First-principles data

ordered MoGe0.5Si1.5 (#38) was studied in DFT-LDA (remark: doubtful: it includes the strain energy of another functional's geometry), where its E_form equals -0.5 eV atom⁻¹.

Within MACE-MPA-0 (machine-learned potential), Li2KCsTe2 (#99) is found to have an E_form of -1.1 eV atom⁻¹.

ordered W0.5Mo0.5Pd2 (#123) was studied in PET-OMAD-S (machine-learned potential), where its E_form equals -0.1 eV atom⁻¹.

kesterite copper zinc germanium selenide was studied in r2SCAN meta-GGA, where its E_form equals -0.4 eV atom⁻¹.

Cd2N2Se3S3 (P1) was studied in r²SCAN+D3(BJ), where its E_form equals 0.1 eV atom⁻¹.

Within HSE06 hybrid DFT, LaSc (#187) (remark: doubtful: it includes the strain energy of another functional's geometry) is found to have an E_form of 0.2 eV atom⁻¹.

chalcopyrite silver indium sulfide (#122) was studied in PET-OMat-S (machine-learned potential), where its E_form equals -0.4 eV atom⁻¹.

Within PET-OMat-S (machine-learned potential), Al2AgCu5 (P4/mmm) is found to have an E_form of -0.1 eV atom⁻¹.

Within r2SCAN meta-GGA, Na2PdO3 (C2/m) is found to have an E_form of -1.2 eV atom⁻¹.

ordered AlAs0.25P0.75 (#156) was studied in DFT-LDA, where its E_form equals -0.6 eV atom⁻¹.

In2SSeTe (Cm) was studied in DFT-LDA (remark: doubtful: it includes the strain energy of another functional's geometry), where its E_form equals -0.4 eV atom⁻¹.

Sn4AsI2Br3 (#12) was studied in PET-OMat-S (machine-learned potential), where its E_form equals -0.6 eV atom⁻¹.

Ga2InB2As5 (#160) was studied in HSE06 hybrid DFT, where its E_form equals 0.0 eV atom⁻¹.

BaCaZn (P4/mmm) was studied in OFR2 (remark: doubtful: it includes the strain energy of another functional's geometry), where its E_form equals -0.1 eV atom⁻¹.

Within PET-OMat-S+D3(BJ) (machine-learned potential), Ca2Ba2IBr7 (#8) is found to have an E_form of -2.3 eV atom⁻¹.

Within SCAN+rVV10, WVSe2Te2 (P3m1) is found to have an E_form of -0.4 eV atom⁻¹.

Within DFT (PBEsol), HgBeGeSe4 (#82) is found to have an E_form of -0.4 eV atom⁻¹.

Within HSE06 hybrid DFT, HfC2 (P6/mmm) is found to have an E_form of 0.9 eV atom⁻¹.

Within PET-MAD-S 1.6 (machine-learned potential), CaSrNF (R3m) is found to have an E_form of -2.1 eV atom⁻¹.

Within RPA@r²SCAN, AlB4N3P2 (#8) (remark: doubtful: it includes the strain energy of another functional's geometry) is found to have an E_form of -0.5 eV atom⁻¹.

Within MS-PBEl, TiIrAl (P-62m) is found to have an E_form of -0.9 eV atom⁻¹.

Within optB86b-vdW, GaHgRhIr (#216) is found to have an E_form of 0.0 eV atom⁻¹.

Within PBEsol+D4, RbIBr2 (R-3m) is found to have an E_form of -1.2 eV atom⁻¹.

ScAg4 (#87) was studied in r²SCAN+SOC, where its E_form equals -0.2 eV atom⁻¹.